Measurements on Y3Ni2 (P41212) find a density of 5.52 g/cm³ (X-ray density, X-ray diffraction). r2SCAN predicts that Y3Ni2 in Cmmm has a G-modulus of 21.0 GPa, a Young modulus of 56.9 GPa, a Poisson's ratio of 0.35, a volumetric mass density of 5.57 g/cm³, a bulk modulus of elasticity of 64.3 GPa and an AU of 1.5.

r2SCAN gives BaCaAl4O8 in P-31m a G-modulus of 61.0 GPa, a Young modulus of 155 GPa, a Poisson's ratio of 0.27, a volumetric mass density of 3.84 g/cm³, a bulk modulus of elasticity of 111 GPa and an AU of 0.20.

r2SCAN predicts that Sc2Pd4Zn3 in C2/m has a G-modulus of 40.4 GPa, a Young modulus of 110 GPa, a Poisson's ratio of 0.36, a volumetric mass density of 8.48 g/cm³, a bulk modulus of elasticity of 131 GPa and an AU of 1.9.

r2SCAN gives WCo3 in I4/mmm a G-modulus of 136 GPa, a Young modulus of 351 GPa, a Poisson's ratio of 0.29, a volumetric mass density of 13 g/cm³, a bulk modulus of elasticity of 277 GPa and an AU of 1.3.

r²SCAN+U predicts that Ba2Fe2AlF11 in P32 has a G-modulus of 20.2 GPa, a Young modulus of 54.2 GPa, a Poisson's ratio of 0.34, a volumetric mass density of 4.67 g/cm³, a bulk modulus of elasticity of 54.6 GPa and an AU of 0.88.

When Cu0.5Al2.5S4 (alloy, spinel, Fd-3m) is measured, the density is 3.06 g/cm³ (X-ray density). r2SCAN gives spinel CuAl5S8 a G-modulus of 50.6 GPa, a Young modulus of 130 GPa, a Poisson's ratio of 0.28, a volumetric mass density of 3.06 g/cm³, a bulk modulus of elasticity of 97.7 GPa and an AU of 0.99.

r2SCAN predicts that NbRhPt4 in C2/m has a G-modulus of 105 GPa, a Young modulus of 279 GPa, a Poisson's ratio of 0.33, a volumetric mass density of 17.7 g/cm³, a bulk modulus of elasticity of 272 GPa and an AU of 0.45.

r2SCAN predicts that La3Y2Ga3O12 in Ia-3d has a G-modulus of 63.4 GPa, a Young modulus of 165 GPa, a Poisson's ratio of 0.30, a volumetric mass density of 5.85 g/cm³, a bulk modulus of elasticity of 141 GPa and an AU of 0.10.

r2SCAN predicts that MnNi6Ir2 in P-1 has a G-modulus of 105 GPa, a Young modulus of 271 GPa, a Poisson's ratio of 0.29, a volumetric mass density of 12.4 g/cm³, a bulk modulus of elasticity of 219 GPa and an AU of 0.90.

r2SCAN predicts that Ba5TiN4F2 in Amm2 has a G-modulus of 20.0 GPa, a Young modulus of 54.0 GPa, a Poisson's ratio of 0.35, a volumetric mass density of 5.44 g/cm³, a bulk modulus of elasticity of 60.5 GPa and an AU of 0.69.

r2SCAN gives BaMoN3 in C2/m a G-modulus of 33.4 GPa, a Young modulus of 90.8 GPa, a Poisson's ratio of 0.36, a volumetric mass density of 5.45 g/cm³, a bulk modulus of elasticity of 107 GPa and an AU of 1.4.

r²SCAN+rVV10 gives BaSiP2 in C2/c a G-modulus of 34.1 GPa, a Young modulus of 86.1 GPa, a Poisson's ratio of 0.26, a volumetric mass density of 3.85 g/cm³, a bulk modulus of elasticity of 59.9 GPa and an AU of 0.28.